reaction HCOOH* → HCO* + OH* on Ru(0001) precovered with 1.9 (EtCp) per nm², surface cell area 1.59 nm² by optB88-vdW//rev-vdW-DF2 (remark: the same calculation in rev-vdW-DF2 missed its lab check on clean surfaces' barriers; an adsorbed state may be short-lived) → transition-state energy relative to the separately adsorbed products 0.59 eV
Li–Sb pair (neutral atoms, isolated), putative electronic ground state by scalar-relativistic r2SCAN → E_HOMO at R = 0.1 Å -8.10 eV, E_HOMO at R = 0.125 Å -8.04 eV, E_HOMO at R = 0.15 Å -8.02 eV, E_HOMO at R = 0.2 Å -7.60 eV, E_HOMO at R = 0.25 Å -6.92 eV, E_HOMO at R = 0.3 Å -6.85 eV
the reaction CHCHCH2O* + O* → CCHCH2O* + OH* on Co(0001) by optB88-vdW//rev-vdW-DF2 (remark: the same calculation in rev-vdW-DF2 missed its lab check) → E_a relative to separately adsorbed reactants 1.03 eV
polar Pca2₁ ZrO2 containing Gd on 6.25% of cation sites together with compensating O-site vacancies on 1.56% of O sites, Zr30Gd2O63 SQS (one configuration), (001) film strained biaxially by -3%, collective polarization reversal, o-t-o path by HSE06 on r2SCAN+rVV10 geometries (remark: not checked against measurements) → energy barrier for polarization reversal 30.3 meV per formula unit
tetragonal P42/nmc ZrO2 containing 12.5 substitutional Si atoms per 100 cation sites (dopants successively filling adjacent cation sheets normal to the polar phase's [100] direction), Zr28Si4O64 cell at its equilibrium lattice parameters by LDA (remark: the same calculation in r2SCAN+rVV10 missed its lab check; the tetragonal cell is distorted, and is tetragonal only on average) → energy relative to the polar o-phase (Pca2_1) -41.4 meV per formula unit
diamond cubic silicon [Fd-3m], Au interstitial defect, charge +1, atom: Au with 6 Si at 2.45 to 2.46 Å, part of the defect by r2SCAN ΔSCF (remark: such values missed their lab check, which had only other elements; the reference defect: the ground state's spin is unsure; one k-point can split like atoms by about 0.3 eV; the frozen core may make Au's shifts too large; less sure, as charge may have moved towards the hole) → Au 4f XPS chemical shift vs. Au on the Si site (q = -1) 1.54 eV, final-state contribution to the Au 4f core-level shift relative to Au on the Si site in charge state -1 0.30 eV
product complex of the gas-phase protolysis Ir(C2H4)2Cp + N2H4 → Ir(NH2NH)(C2H4)2 + CpH, spin multiplicity 1 by ωB97X-D3(BJ) → entropy relative to the separated reactants at 298 K and 1 bar -198.8 J/(mol K), net charge of the first reactant fragment from Hirshfeld population analysis -0.12 e
chlorine atom replacing iridium at the Σ3 [1-10](111) symmetric tilt grain boundary in IrAl of CsCl type, Ir-site substitution at the site of greatest compression, GB area per solute 0.62 nm² by r²SCAN (remark: not checked against measurements; the solute relaxes over 1 Å off that site) → solute segregation energy, referenced to a substitutional site in bulk IrAl (negative values favour segregation) -1.21 eV
dissociation of rearranged CBrI3⁺ into CI3 and Br⁺ in the gas phase by ωB97M-V//ωB97X-D3(BJ) (remark: not checked against measurements) → dissociation energy at 0 K 4.79 eV
Cr–Nb pair (neutral atoms, isolated), lowest electronic state found, unrestricted calculation by scalar-relativistic r2SCAN → expectation value of the S² operator with the atoms 1.2 Å apart 0.75, expectation value of the S² operator with the atoms 1.3 Å apart 0.75, expectation value of the S² operator with the atoms 1.4 Å apart 0.75, expectation value of the S² operator with the atoms 1.5 Å apart 0.75, expectation value of the S² operator with the atoms 1.6 Å apart 0.80, expectation value of the S² operator with the atoms 1.8 Å apart 1.87
amorphous SiO2 with 4.1×10¹⁴ OH/cm², reaction O-H* + MoO2Br2 → O-MoO2Br* + HBr at a full inhibitor layer of (dimethylamino)trimethylsilane (bound by SiMe3(NMe2) + H* → SiC3H9* + C2H7N; 2.8 per nm²), cell footprint 1.45 nm², gas pressure set to 10 Pa by transition-state theory on ωB97M-V//r2SCAN+rVV10 (remark: not checked against measurements; one patch of a glass that a learned potential made; the slab has a lower form; with estimated vibrations) → E_a(from adsorbed state, 400 °C) in the Arrhenius rate law 1.16 eV, common logarithm of the forward reaction rate coefficient (per second, from the adsorbed state) at 400 °C 3.3, common logarithm of the rate coefficient for the reverse process (per second) at 400 °C 5.5, log10 of the reaction probability at 400 °C -11.0
cubic diamond (carbon), substitutional K dopant, defect charge +1, spin moment 2 μ_B, concentration 1·10²⁰ cm⁻³, neglecting scattering by free electrons and holes by r2SCAN + T-matrix and Boltzmann transport (remark: this method missed its lab check on dopants that give free carriers; leaves out scattering by the defect's spin or reorientation) → κ_lat at 300 K with the defects modeled as pure mass disorder 820 W/(m·K), lattice thermal conductivity at 300 K with defect scattering from force-constant changes only 646 W/(m·K)
H⁻ formation via the gas-phase ion-pair process RuH + e → H⁻ + Ru⁺ + e by ωB97M-V//ωB97X-D3(BJ) (remark: not checked against measurements; includes a large, rough spin-orbit shift; an atom's spin-orbit lowering may be too small) → thermochemical onset at 0 K 8.86 eV
Cr23C6-type B6Ni23 by optB88-vdW//rev-vdW-DF2 (remark: not checked against measurements) → Gibbs free energy of formation at 200 °C (harmonic approximation) -0.183 eV/atom, Gibbs free energy of formation at 300 °C (harmonic approximation) -0.185 eV/atom, Gibbs free energy of formation at 400 °C (harmonic approximation) -0.187 eV/atom
a-InGaZnO (In:Ga:Zn = 2:3:1), Ga atom (neighbours O at 1.81, 1.82 and 1.83 Å; nearest metal Ga at 2.75 Å; 1.76 Å from the defect) at an O vacancy (charge +1; the missing O was bonded to 2 Ga and 1 Zn; nearest metals Ga at 1.8 Å, Ga at 1.8 Å, Zn at 2.7 Å, Ga at 3.5 Å and Zn at 3.5 Å) by LAK on r2SCAN geometries (remark: a learned potential made the glass; this form is never the stable one in HSE06) → atomic s spin population ρ_s in the PAW sphere 0.034 electrons, p-projected spin density integrated over the atomic PAW sphere 0.072 electrons, local d spin magnetization in the PAW sphere 0.014 electrons
free-standing Hf0.5Zr0.5O2 slab (parent phase: antipolar orthorhombic Pbca, orientation: (001), cation layers: 6), indexing cell: 10.0 × 5.2 × 5.1 Å, cation order: alternating Hf/Zr planes, biaxial strain: -1.5%, adsorbates: none by one-shot HSE06 on r2SCAN+rVV10 orbitals and geometries (remark: not checked against measurements; the k-mesh can miss a band edge) → ionization energy averaged over both surfaces 7.80 eV, mean of the top- and bottom-surface EAs 2.70 eV, calculated VBM–CBM gap (counting any surface states) 5.10 eV
Ti–I pair (neutral atoms, isolated), state: lowest found, energy reference: free atoms by scalar-relativistic PBE0 (remark: not checked against measurements) → potential energy of interaction with the atoms 0.25 Å apart 11736.3 eV, potential energy of interaction with the atoms 0.3 Å apart 7553.4 eV, potential energy of interaction with the atoms 0.35 Å apart 5102.2 eV, potential energy of interaction with the atoms 0.4 Å apart 3588.6 eV, potential energy of interaction with the atoms 0.45 Å apart 2611.2 eV, potential energy of interaction with the atoms 0.5 Å apart 1935.9 eV
gas-phase dissociative ionization e⁻ + Ta(NEt)Br3 → TaBr3 + NEt⁺ (rearranged) + 2 e⁻ by r2SCAN-D4//ωB97X-D3(BJ) (remark: not checked against measurements; a ground state's spin is unsure) → thermochemical onset at 0 K 13.02 eV
defect complex V_O + 2 H near the heterointerface of an amorphous SiO2 film on amorphous InGaZnO4, at a depth of 1.6 Å in amorphous SiO2 from interface 1 by HISS (remark: one site in one model; a metastable level in HSE06; includes a wider rearrangement of the stack; the same calculation in HSE06 missed its lab check) → +1/0 trap level above the valence band edge of amorphous InGaZnO4 0.34 eV
adlayer of Me-amd on Al-terminated RuAl(100), 1.61 nm² cell, Me-amd: N,N'-dimethylacetamidinate by rev-vdW-DF2 (remark: not checked against measurements; a forced packing, past saturation) → mean energy of formation per adspecies at a surface density of 4.3 nm⁻², relative to CH4(g), NH3(g) and H2(g) 3.13 eV
reaction Pt(MeCp)(CH3)* → Pt(MeCp)* + CH3* on Pt(111) by RPBE//rev-vdW-DF2 → activation energy from the adsorbed reactant 0.79 eV
InGaZnO4 [P2/m], Cr on Ga's site, with its cations ordered, net spin 2 μB at charge +1 and 3 μB at charge 0 by DD-r2SCAN (remark: such values missed their lab check) → E(q = +1, R_eq of q = 0) − E(q = +1, R_eq of q = +1) 1.39 eV, mean number of phonons emitted (Huang–Rhys factor) on relaxing in charge state +1 from the charge 0 geometry 36, accepting-mode phonon energy ħΩ for charge state +1, along the +1/0 configuration coordinate 35 meV, E(q = 0, R_eq of q = +1) − E(q = 0, R_eq of q = 0) 1.48 eV, mean number of phonons emitted (Huang–Rhys factor) on relaxing in charge state 0 from the charge +1 geometry 41, accepting-mode phonon energy ħΩ for charge state 0, along the +1/0 configuration coordinate 33 meV
reaction Al(CH3CH(CH2)CH3)3(g) + Ti(N(CH3)2)3Cp(g) → TiAl(s) + 5 CH3C(CH2)CH3(g) + 3 HCN(g) + 7/2 H2(g) by CCSD(T) with measured sublimation enthalpies and rev-vdW-DF2's formation energy of the solid → change in enthalpy on reaction, ΔH, at 298 K 6.46 eV
bare Ir(111), O atom (bonded to S, and to Ir of the surface) of intact adsorbed SO2, coverage 0.98 per nm² by PBEsol ΔSCF on r2SCAN+rVV10 geometries → Fermi-referenced O 1s XPS binding energy calibrated to a single measured peak 530.44 eV
amorphous HfO2 with 6.7×10¹⁴ OH/cm², reaction Ru(tmm)(CO)3 → Ru(tmm)(CO)2* + CO (Ru(tmm)(CO)3 = tricarbonyl(trimethylenemethane)ruthenium) at a full inhibitor layer of butylphosphonic acid (bound by BuPO3H2 + OH* → PC4H10O3* + H2O; 3.3 per nm²), less one molecule per cell,, 1.19 nm² supercell by ωB97M-V//r2SCAN+rVV10 (remark: not checked against measurements; an unconfirmed saddle; one patch of a glass that a learned potential made) → apparent barrier (transition state vs. separated reactants) 1.23 eV, E_a from the adsorbed state 2.00 eV, E_TS(inhibited) − E_TS(uninhibited), each at its best site 0.52 eV
LiCu2P2 [I4/mmm], r2SCAN structure by LAK + Boltzmann transport with a constant mean free path (remark: the same calculation in r2SCAN missed its lab check) → apparent carrier density 1/(e·abs(⟨R_H⟩)) at 295 K 2.68 ×10²² cm⁻³, Hall mobility per nm of mean free path at 295 K 1.35 cm² V⁻¹ s⁻¹
gas-phase dissociation MoCp2(OMe)2 → MoCp2(OMe) + OCH3 by ωB97M-V//ωB97X-D3(BJ) (remark: not checked against measurements) → bond dissociation energy (BDE) at 0 K 2.26 eV
β-silicon nitride, H interstitial defect next to a H interstitial defect, charge -1, spin 1/2, about Cs symmetry, nucleus: N with 3 Si at 1.71 to 1.75 Å, 1.75 Å from the atom with the most spin, mean of 2 alike, the lower in isotropic coupling's size of 2 such by HSE06 (remark: this charge is never the stable one) → ¹⁴N HFC principal value A_ii (lowest in magnitude) 10.1 MHz, intermediate-magnitude principal value of the ¹⁴N hyperfine tensor 10.2 MHz, largest-magnitude principal value of the ¹⁴N hyperfine tensor 13.6 MHz, core spin-polarisation contribution to the ¹⁴N Fermi contact term -0.62 MHz
hydrogenated amorphous SiCN with 39 atomic percent hydrogen (simulated as Si36N22C28H54), one Xe atom, transition-state geometry, one cell's bottleneck, ring composition 12 Si, 5 C, 7 N, center 1.47 Å from the nearest unperturbed host atom, shortest guest–host distance 2.54 Å (Xe–H) by r2SCAN+rVV10 (remark: the glass is a bond-switching model) → harmonic vibrational frequency of the guest's highest mode with the glass atoms frozen 130 cm^-1, 2nd highest harmonic frequency of the guest (host atoms fixed) 120 cm^-1
Ge(100)-(2×1):H with one H per dimer atom, etch step (*Ge)2(*GeH)GeF + HF(g) → (*Ge)(*GeH)GeF2 + *GeH (HF breaking the Ge-Ge back bond), 1.28 nm² surface cell by r2SCAN+rVV10 (remark: its k-points omit Γ, so the gap may be too wide) → calculated band gap of the thin slab before the reaction step, including surface states 1.39 eV, calculated HOMO–LUMO gap of the thin slab at the transition state, including surface states 1.33 eV, calculated post-reaction thin-slab bandgap (products adsorbed, surface states included) 1.41 eV
silicon dangling bond with two N neighbors and one O neighbor, near the interface between Si(001) and Si2N2O, 3.5 Å into the amorphous Si2N2O from interface 1, total charge 0, reaction: Si• + H2O → Si-OH + H by r2SCAN + transition-state theory with a kT/h prefactor (remark: one path at one site in one model; the released atom ends up bonded, not free; not checked against measurements) → log₁₀ of the forward reaction rate (s⁻¹) including zero-point energy at 125 °C 1.0, log₁₀ of the forward reaction rate (s⁻¹) including zero-point energy at 400 °C 6.1, log10(k_rev/s⁻¹) with zero-point energy correction at 125 °C -3.0, log10(k_rev/s⁻¹) with zero-point energy correction at 400 °C 3.7
the gas-phase reaction CoCp(CO) + Si(OH)(CH3)(OSiH3)2 → CoH(OSi(CH3)(OSiH3)2)Cp(CO), second reactant: a molecular model of a silanol beside a methyl; surface modeled: a low-k organosilicate by ωB97M-V//ωB97X-D3(BJ) (remark: not checked against measurements) → activation enthalpy ΔH‡ at 298 K for the triplet pathway from isolated reactants 112.7 kJ/mol